SnSi4C5 (R3m), +3% biaxial strain in the (0001) plane by DFT (LDA) → theoretical minimum direct energy gap 2.741 eV